formula  system  functional  remark  result
gaseous MnOF2  name: difluorooxomanganese  B2GP-PLYP-D3(BJ)//ωB97X-D3(BJ)  not checked against measurements; the double hybrid and the other functionals disagree; spin-contaminated  vertical electron affinity 2.88 eV
layered hexagonal (held flat) Al0.67Sc0.33N with Y on 8.33% of the cation sites  clamped to the wurtzite phase's (0001) plane at +1% biaxial strain, one quasi-random Al28Sc16Y4N48 cell  HSE06 on r²SCAN+rVV10 geometries  not checked against measurements  energy relative to the wurtzite film 164.1 meV per formula unit